With ωB97M-V/SMD//B3LYP-D4, we obtain for Si–O bond cleavage in Si(OH)3-OGa(OH)2(H2O) (gallium silicate cluster model) by HF in aqueous solution (3 further explicit waters, etchant at 1 mol/L, an alternative to the lowest path found, associative path) (remark: this method missed its lab check; the metal has fewer neighbors than in many solids, so may react far more easily than its film; the metal may hold too few waters; forms with a further bridge, which can be much lower, were left out) a Gibbs energy barrier at 25 °C (largest rise from the reactants or any minimum reached first) of 58.9 kJ/mol.
Calculations on Mo–O bond cleavage in MoO2(OH)-OMoO2OH (a cluster model of MoO3) by HBr in aqueous solution (3 further explicit waters, etchant at 1 mol/L, its parts already together, a path on which the metal first binds the new group) with ωB97M-V/SMD//B3LYP-D4 (remark: this method missed its lab check; the vibrations don't confirm a saddle; the metal has fewer neighbors than in many solids, so may react far more easily than its film; the metal may hold too few waters; ωB97M-V's barriers on metals are below measured ones; forms with a further bridge, which can be much lower, were left out) yield a Gibbs energy barrier at 25 °C (largest rise from the reactants or any minimum reached first) of 44.6 kJ/mol and a log10 of the Eyring rate per bond in s⁻¹ (25 °C, 1 mol/L of preassociated etchant) of 5.0.
With LC-ωPBE-D3(BJ)/SMD//B3LYP-D4, we obtain for neutral Si–O bond hydrolysis in Si(OSiH3)F2–OSiH3 (SiO2 cluster model) in water (6 further explicit waters, in pure water, associative path) (remark: this method missed its lab check) a Gibbs energy barrier at 25 °C (largest rise from the reactants or any minimum reached first) of 45.3 kJ/mol and a log10 of the Eyring rate per bond in s⁻¹ (25 °C, in pure water) of 4.9.
With LC-ωPBE-D3(BJ)/SMD//B3LYP-D4, we obtain for Al–N bond cleavage in AlCl2(H2O)-NH2 (a cluster model of AlN) by HCl in aqueous solution (3 further explicit waters, etchant at 1 mol/L, its parts already together, a path on which the metal first binds the new group) (remark: this method missed its lab check; the metal has fewer neighbors than in many solids, so may react far more easily than its film; the metal may hold too few waters; ωB97M-V's barriers on metals are below measured ones) a Gibbs energy barrier at 25 °C (largest rise from the reactants or any minimum reached first) of 85.1 kJ/mol and a log10 of the Eyring rate per bond in s⁻¹ (25 °C, 1 mol/L of preassociated etchant) of -2.1.
Calculations on neutral Ti–O bond hydrolysis in Ti(OH)3–OTi(OH)3 (TiO2 cluster model) in water (1 further explicit water, in pure water, hydrolysis) with PBE0-D3(BJ)/SMD//B3LYP-D4 (remark: this method missed its lab check; the metal has fewer neighbors than in many solids, so may react far more easily than its film; the metal may hold too few waters; ωB97M-V's barriers on metals are below measured ones; forms with a further bridge, which can be much lower, were left out) yield a Gibbs energy barrier at 25 °C (largest rise from the reactants or any minimum reached first) of 49.1 kJ/mol and a log10 of the Eyring rate per bond in s⁻¹ (25 °C, in pure water) of 4.2.
With r2SCAN-D4/SMD//B3LYP-D4, we obtain for the aqueous cleavage of the B-O bond of B(OH)2-OSi(OH)3 (a cluster model of borosilicate glass) by HF (no further explicit waters, etchant at 1 mol/L, associative path) (remark: this method missed its lab check) a Gibbs energy barrier at 25 °C (largest rise from the reactants or any minimum reached first) of 91.3 kJ/mol and a log10 of the Eyring rate per bond in s⁻¹ (25 °C, 1 mol/L of etchant) of -3.2.
With ωB97M-V/SMD//B3LYP-D4, we obtain for the wet-chemical oxidation by aqueous H2SO5 of the Si-Si bond of SiH2-Si on a Si(100)-like edge of a 10-atom Si cage cluster passivated with H (3 further explicit waters, etchant at 1 mol/L, its parts already together, one-step oxidation) (remark: this method missed its lab check) a Gibbs energy barrier at 25 °C (largest rise from the reactants or any minimum reached first) of 142.8 kJ/mol and a log10 of the Eyring rate per bond in s⁻¹ (25 °C, 1 mol/L of preassociated etchant) of -12.2.
Calculations on the aqueous cleavage of the Si-O bond of Si(CH3)(OH)2-OSi(OH)3 (a cluster model of a low-k organosilicate) by HF with HCl (3 further explicit waters, etchant at 1 mol/L, its parts already together, an alternative to the lowest path found, associative path) with r2SCAN-D4/SMD//B3LYP-D4 (remark: this method missed its lab check) yield a Gibbs energy barrier at 25 °C (largest rise from the reactants or any minimum reached first) of 50.3 kJ/mol.
With PBE0-D3(BJ)/SMD//B3LYP-D4, we obtain for aqueous-phase Si–Br bond cleavage by H2O in a Si(SiH3)3–Br cluster representing silicon after halogen etching (4 further explicit waters, in pure water, an alternative to the lowest path found, direct path with no adduct) (remark: this method missed its lab check; rough, as a constrained structure stands in for a saddle) a Gibbs energy barrier at 25 °C (largest rise from the reactants or any minimum reached first) of 41.1 kJ/mol.
With LC-ωPBE-D3(BJ)/SMD//B3LYP-D4, we obtain for the aqueous cleavage of the Si-O bond of Si(C(CH3)3)(CH3)2-OSiH3 (a cluster model of a silylated oxide or low-k film) by water (3 further explicit waters, in pure water, direct path with no adduct) (remark: this method missed its lab check) a Gibbs energy barrier at 25 °C (largest rise from the reactants or any minimum reached first) of 164.1 kJ/mol and a log10 of the Eyring rate per bond in s⁻¹ (25 °C, in pure water) of -16.0.
Calculations on the aqueous cleavage of the Si-N bond of Si(SiH3)2(NH2)-NHSiH3 (a cluster model of silicon-rich nitride) by water (helped by H3PO4) (3 further explicit waters, etchant at 1 mol/L, associative path) with ωB97M-V/SMD//B3LYP-D4 (remark: this method missed its lab check; probably overstates the barrier, as another protonated group would leave first; ωB97M-V's Si-N barriers are far below those from measured etch rates) yield a Gibbs energy barrier at 25 °C (largest rise from the reactants or any minimum reached first) of 37.0 kJ/mol and a log10 of the Eyring rate per bond in s⁻¹ (25 °C, 1 mol/L of etchant) of 6.3.
With DLPNO-CCSD(T)/CBS//B3LYP-D4 plus ωB97M-V/SMD solvation, we obtain for Si-C bond cleavage of the SiF3-CH2Cl cluster by the HF2⁻ anion in aqueous solution (pristine or plasma-exposed low-k film model) (3 further explicit waters, etchant at 1 mol/L, associative path) (remark: this method missed its lab check) a Gibbs energy barrier at 25 °C (largest rise from the reactants or any minimum reached first) of 93.7 kJ/mol and a log10 of the Eyring rate per bond in s⁻¹ (25 °C, 1 mol/L of etchant) of -3.6.
Calculations on aqueous Ti-O scission with F⁻ as the etching species (Ti(OH)3-OTi(OH)3 cluster for TiO2) (2 further explicit waters, etchant at 1 mol/L, a path on which the metal first binds the new group) with r2SCAN-D4/SMD//B3LYP-D4 (remark: this method missed its lab check; the metal has fewer neighbors than in many solids, so may react far more easily than its film; the metal may hold too few waters; ωB97M-V's barriers on metals are below measured ones; forms with a further bridge, which can be much lower, were left out) yield a Gibbs energy barrier at 25 °C (largest rise from the reactants or any minimum reached first) of 37.1 kJ/mol and a log10 of the Eyring rate per bond in s⁻¹ (25 °C, 1 mol/L of etchant) of 6.3.
With ωB97M-V/SMD//B3LYP-D4, we obtain for Si–H oxidation in SiH(SiH3)(OH)–H (Si cluster model) by H2O2(aq) (3 further explicit waters, etchant at 1 mol/L, an alternative to the lowest path found, multistep oxidation) (remark: this method missed its lab check; probably too high, as this functional overestimates saddles with a long O-O bond) a Gibbs energy barrier at 25 °C (largest rise from the reactants or any minimum reached first) of 132.5 kJ/mol.
Calculations on aqueous Si-O scission with HF2⁻ as the etching species (Si(OSiH3)F2-OSiH3 cluster for SiO2) (1 further explicit water, etchant at 1 mol/L, an alternative to the lowest path found, associative path) with LC-ωPBE-D3(BJ)/SMD//B3LYP-D4 (remark: this method missed its lab check; with so few waters the barrier may be far off) yield a Gibbs energy barrier at 25 °C (largest rise from the reactants or any minimum reached first) of 47.8 kJ/mol.
With r2SCAN-D4/SMD//B3LYP-D4, we obtain for the oxidation of the Si-Ge bond in the SiGe cluster model Si(GeH3)(SiH3)(OH)-GeH3 by aqueous peracetic acid (3 further explicit waters, etchant at 1 mol/L, multistep oxidation) (remark: this method missed its lab check; ωB97M-V's barriers for Ge and SiGe are far above those from measured etch rates) a Gibbs energy barrier at 25 °C (largest rise from the reactants or any minimum reached first) of 63.6 kJ/mol and a log10 of the Eyring rate per bond in s⁻¹ (25 °C, 1 mol/L of etchant) of 1.6.